Simulation summary

| Compound | Theory | High-frequency dielectric constant ε∞ (r2SCAN) |
|---|---|---|
| chalcopyrite lithium indium telluride | r²SCAN | 6.39 |